DFT results

Crystal, Space group, Method, Formation energy [eV/atom]
Ca1 Ge2 Ni2, I4/mmm, SevenNet-l3i5 (machine-learned potential), -0.55